DFT results

compound & symmetry & theory & Debye temperature from elastic wave velocities [K] \\
\hline
TaIr2Ni & P4/mmm & HSE & 396.9 \\
TaCaO$_{3}$ & P4/mbm & GGA-PBEsol & 474.9 \\
TiZr$_{2}$MoN$_{4}$ & Cmmm & GGA-PBEsol & 707.1 \\
Zn$_{3}$MgSTe$_{3}$ & Pmm2 & PET-OMAD-S (machine-learned potential) & 223.9 \\